r²SCAN with HSE06 band edges gives Ti replacing Al (Ti_Al) in yttrium aluminum garnet (Al₅O₁₂Y₃) (site 16a at 0 0 0, in the growth that favours it most) a formation energy with Fermi level in mid gap of -1.08 eV.
r²SCAN with HSE06 band edges predicts that As replacing Ge (As_Ge) in BaGe₄O₉ in P321 (site 6g at 0.15 0.66 0.59, in the growth that favours it most) (remark: The perfect crystal gains by a distortion that a defect or a carrier set off in another calculation, so it is probably unstable at 0 K, and these numbers are for the undistorted form) has a formation energy with Fermi level in mid gap of -0.02 eV.
r²SCAN with HSE06 band edges predicts that a Nb-on-La antisite defect (Nb_La) in tetragonal LaNbO₄ (in the growth that favours it most) has a formation energy with Fermi level in mid gap of 0.39 eV.
r²SCAN with HSE06 band edges predicts that a Zn interstitial (Znᵢ) in rutile O₂Sn (in the growth that favours it most) (remark: further charges may be stable) has a formation energy with Fermi level in mid gap of -0.58 eV.
r²SCAN with HSE06 band edges gives F replacing O (F_O) in AsNbO₅ in P4/n (site 2c at 0.25 0.25 0.73, in the growth that favours it most) (remark: further charges may be stable) a formation energy with Fermi level in mid gap of -0.54 eV.
r²SCAN with HSE06 band edges predicts that Sb on Ge's site in Li2CaGeO4 in I-42m (in the growth that favours it most) has a formation energy with Fermi level in mid gap of 0.83 eV.
r²SCAN with HSE06 band edges predicts that N replacing S (N_S) in OS₂Y₂ in P2₁/c (site 4e at 0.42 0.22 0.47, in the growth that favours it most) has a formation energy with Fermi level in mid gap of 2.09 eV.
r²SCAN with HSE06 band edges predicts that a Sn-on-Nb antisite defect (Sn_Nb) in foordite Nb₂O₆Sn (in the growth that favours it most) (remark: further charges may be stable) has a formation energy with Fermi level in mid gap of 0.69 eV.
r²SCAN with HSE06 band edges predicts that Cl replacing O (Cl_O) in O₆SnTi₂ in P-31m (in the growth that favours it most) (remark: further charges may be stable) has a formation energy with Fermi level in mid gap of 0.98 eV.
r²SCAN with HSE06 band edges gives vanadium replacing Hf in GeHf₃O₈ in I-42m (site 4d at 0 0.5 0.25, in the growth that favours it most) a formation energy with Fermi level in mid gap of 0.41 eV.
r²SCAN with HSE06 band edges predicts that W replacing Ta (W_Ta) in O₅Ta₂ in Cm (site 2a at 0.48 0 0.45, in the growth that favours it most) has a formation energy with Fermi level in mid gap of 2.29 eV.
r²SCAN with HSE06 band edges gives a Te-on-Pd antisite defect (Te_Pd) in BaO₆PdTe in P312 (in equilibrium with the phases into which the crystal would decompose) (remark: further charges may be stable) a formation energy with Fermi level in mid gap of -0.11 eV.
r²SCAN with HSE06 band edges gives a native F interstitial (Fᵢ) in 6H-F₃MgRb (in the growth that favours it most) a formation energy with Fermi level in mid gap of 0.86 eV.
r²SCAN with HSE06 band edges gives a Ba-on-In antisite defect (Ba_In) in BaF₆GaIn in P3m1 (in the growth that favours it most) a formation energy with Fermi level in mid gap of 0.63 eV.
r²SCAN with HSE06 band edges predicts that Cl replacing O (Cl_O) in weberite-type Ca₂O₇Sb₂ (site 8h at 0 0.09 0.27, in the growth that favours it most) (remark: further charges may be stable) has a formation energy with Fermi level in mid gap of 0.70 eV.
r²SCAN with HSE06 band edges gives W replacing As (W_As) in As₂O₆Sr in P-31m (in the growth that favours it most) (remark: further charges may be stable) a formation energy with Fermi level in mid gap of 0.79 eV.
r²SCAN with HSE06 band edges predicts that Cl replacing O (Cl_O) in pre-perovskite O₃PbTi in I4/m (site 8h at 0.26 0.55 0, in the growth that favours it most) has a formation energy with Fermi level in mid gap of 0.74 eV.
r²SCAN with HSE06 band edges gives interstitial Ga in Zn2GaPN4 in I-4 (in equilibrium with the phases into which the crystal would decompose) a formation energy with Fermi level in mid gap of 5.50 eV.
r²SCAN with HSE06 band edges predicts that a native O interstitial (Oᵢ) in Ba₄Hf₃O₁₀ in I4/mmm (in the growth that favours it most) has a formation energy with Fermi level in mid gap of 1.10 eV.
r²SCAN with HSE06 band edges predicts that S replacing N (S_N) in L-FMg₂N (in the growth that favours it most) (remark: further charges may be stable) has a formation energy with Fermi level in mid gap of 1.06 eV.
r²SCAN with HSE06 band edges gives W replacing vanadium (W_V) in Ba₃O₈V₂ in R-3m (in the growth that favours it most) (remark: further charges may be stable) a formation energy with Fermi level in mid gap of -1.01 eV.
r²SCAN with HSE06 band edges gives Eu replacing Sr (Eu_Sr) in alpha-NaFeO2-type HfN₂Sr (in the growth that favours it most) a formation energy with Fermi level in mid gap of -0.01 eV.
r²SCAN with HSE06 band edges gives Mn on Zn's site in BeZnSi2As4 in I-4 (in the growth that favours it most) (remark: further charges may be stable) a formation energy with Fermi level in mid gap of 0.39 eV.
r²SCAN with HSE06 band edges predicts that a native Ti interstitial (Tiᵢ) in ordered Hf₀.₂₅Ti₀.₇₅O₂ in P-1 (in the growth that favours it most) (remark: further charges may be stable) has a formation energy with Fermi level in mid gap of -2.25 eV.
r²SCAN with HSE06 band edges predicts that a Hf-on-Sr antisite defect (Hf_Sr) in K2NiF4-type HfO₄Sr₂ (in the growth that favours it most) (remark: further charges may be stable; The perfect crystal gains by a distortion that a defect or a carrier set off in another calculation, so it is probably unstable at 0 K, and these numbers are for the undistorted form; From another starting structure this defect rearranged the whole cell, so a lower form exists, its energies are upper limits, and its levels may be wrong) has a formation energy with Fermi level in mid gap of -0.84 eV.
r²SCAN with HSE06 band edges gives a Sn monovacancy (V_Sn) in BaO₁₂Sn₄Zn₃ in Im-3 (in the growth that favours it most) a formation energy with Fermi level in mid gap of 6.37 eV.
r²SCAN with HSE06 band edges predicts that Al on Ti's site in BaTiO3 in C2221 (site 4a at 0.03 0 0, in the growth that favours it most) has a formation energy with Fermi level in mid gap of 0.24 eV.
r²SCAN with HSE06 band edges gives a native Ba interstitial (Baᵢ) in BaNiO₂ in Cmcm (in the growth that favours it most) (remark: further charges may be stable) a formation energy with Fermi level in mid gap of 4.72 eV.
r²SCAN with HSE06 band edges predicts that a vanadium-on-Mg antisite defect in CuMgO₄V in Cmcm (in the growth that favours it most) (remark: further charges may be stable) has a formation energy with Fermi level in mid gap of 1.23 eV.
r²SCAN with HSE06 band edges gives a K-on-Na antisite defect (K_Na) in ordered K₁.₂₅Na₀.₇₅MoO₄ in P1 (site 1a at 0.34 0.67 0.68, in the growth that favours it most) a formation energy with Fermi level in mid gap of 0.00 eV.
r²SCAN with HSE06 band edges gives O replacing N (O_N) in N₃YZn₃ in P6₃/mmc (site 4f at 1/3 2/3 0.08, in equilibrium with the phases into which the crystal would decompose) a formation energy with Fermi level in mid gap of 0.70 eV.
r²SCAN with HSE06 band edges gives Ge replacing Sb (Ge_Sb) in AgF₆Sb in Ia-3 (in the growth that favours it most) (remark: further charges may be stable) a formation energy with Fermi level in mid gap of -0.35 eV.